Calculated properties

Compound; Symmetry; Case; Method; Remark; Density of states within about 0.2 eV of the Fermi level [states/eV per atom]
MgCu4P2; P42/mnm; (001) surface, 7.4 Å film; r2SCAN meta-GGA; -; 0.359
Sn₂Ni₃Cu₂(010) surface; Cm; d_slab = 3.9 Å; DFT (PBEsol); -; 0.888
SrZn2Ge2; P4/nmm; (100) surface, 6.5 Å film; DFT (PBEsol); doubtful; 0.420
In₄AuIrSr₂; Amm2; -; DFT-LDA; -; 0.508